HSE06 at r2SCAN's lattice gives B on Si's site next to interstitial Cu in alpha-quartz SiO2 (P3221) (charge 0, C1 symmetry) an average B–O bond length over 2 bonds to the defect B of 1.423 Å.